When the gas-phase reaction Cu(hfac)(OH2) → Cu(hfac) + H2O (hfac: hexafluoroacetylacetonato) is calculated with ωB97M-V//PBE0-D3(BJ) (remark: this method missed its lab check), the BDE at 298 K is 80.7 kJ/mol, the ΔrG (298 K, 1 bar) is 44 kJ/mol, the ΔrG (500 K, 1 bar) is 18 kJ/mol and the ΔrG (700 K, 1 bar) is -8 kJ/mol.